Computed values

Task: estimate the r2SCAN meta-GGA result for Ir$_{12}$Sc$_{2}$Si$_{7}$ (P-6).
Answer: Fermi-level DOS projected onto Sc 3d orbitals (per eV per Sc atom) 0.19, Fermi-level DOS projected onto Ir 5d orbitals (per eV per Ir atom) 0.30 and Fermi-level DOS projected onto Si 3p orbitals (per eV per Si atom) 0.13